First-principles data

At the r²SCAN+rVV10 level, cubic GeAs₄Se₈ [#216] shows a calculated band gap E_g of 0.55 eV. At the HSEsol level, triclinic Cs₁₁LiPd₆I₁₂Cl₂₄ [#1] shows a calculated band gap E_g of 1.77 eV. According to HSE06, orthorhombic CeTh₃O₈ [#47] has a calculated band gap E_g of 3.43 eV. At the r²SCAN+rVV10 level, orthorhombic ScSbO₄ [#18] shows a calculated band gap E_g of 3.03 eV. According to HSE06, tetragonal magnesium acetylide (MgC₂) [#136] has a calculated band gap E_g of 3.73 eV. At the HSE06 level, orthorhombic NH₄RbCd₂F₆ [#31] shows a calculated band gap E_g of 5.36 eV. According to HSE06, cubic Tl₃SbTe₃ [#198] has a calculated band gap E_g of 0.92 eV. According to r2SCAN, Y2CoIn [Cmcm] has a calculated band gap E_g of 0.00 eV. At the MS2 level, rhombohedral Ir₅Si₃ [#166] shows a calculated band gap E_g of 0.00 eV. At the HSE06 level, CuTaW3O12 [P-1] shows a calculated band gap E_g of 1.33 eV. According to HSE06, monoclinic Al₂₃Ge₆RuO₄₈ [#6] has a calculated band gap E_g of 2.95 eV. At the r²SCANh level, triclinic Na₃LiW₄Mo₂Se₈ [#2] shows a calculated band gap E_g of 1.74 eV. According to HSE06, LaMoB4 [Pbam] has a calculated band gap E_g of 0.47 eV. According to r2SCAN, NaTh2N3 [P63/mmc] has a calculated band gap E_g of 1.83 eV. As measured, SiO2 (phase not stated) has a band gap of 9.0 eV (300 K). At the HSE06 level, orthorhombic silica (SiO₂) [#36] shows a calculated band gap E_g of 7.70 eV. At the r²SCAN+rVV10 level, Mg18Ni8ZnGaSb8Te12 [Pm] shows a calculated band gap E_g of 0.00 eV. According to HSE06, monoclinic MgSnO₂(OH)₂ [#12] has a calculated band gap E_g of 4.83 eV. At the HSE06 level, trigonal MgNi₂Ge₂ [#164] shows a calculated band gap E_g of 0.00 eV. At the r2SCAN level, monoclinic Li₈Th₃ZrTe₁₂ [#5] shows a calculated band gap E_g of 1.26 eV. According to HSE06, MgAl2GeP4 [I-4] has a calculated band gap E_g of 1.97 eV. At the HSE06 level, Li3GdN2 [Ia-3] shows a calculated band gap E_g of 3.03 eV. At the HSE06 level, rhombohedral Ga₂(CN₂)₃ [#167] shows a calculated band gap E_g of 3.06 eV. At the HSE06 level, triclinic KH₂S₃ [#1] shows a calculated band gap E_g of 3.35 eV. At the HSE06 level, monoclinic Cs₂Hf₂Te₅ [#12] shows a calculated band gap E_g of 0.58 eV. At the r2SCAN level, hexagonal Mg₃Ti₂H [#194] (spin-restricted) shows a calculated band gap E_g of 0.00 eV. At the PBEsol level, rhombohedral La₂NS [#166] shows a calculated band gap E_g of 0.00 eV. At the HSE06 with spin-orbit coupling level, tetragonal Cd₃TeI₄ [#119] shows a calculated band gap E_g of 2.29 eV. At the HSE06 level, Cs2MgGeTe4 [Fddd] shows a calculated band gap E_g of 1.36 eV. According to r2SCAN, Mg3In4Al3SnSbN12 [P1] has a calculated band gap E_g of 1.55 eV. According to HSE06, monoclinic Ba₃Ca₂Si₂N₆ [#15] has a calculated band gap E_g of 2.63 eV. As measured, Dy2O3 (Ia-3) has a band gap of 5.0 eV. At the DD-r²SCANH level, Dy2O3 [R-3c] (remark: 4f levels left out) shows a calculated band gap E_g of 6.91 eV. At the HSE06 level, orthorhombic ScAl₂N₃ [#71] shows a calculated band gap E_g of 2.58 eV.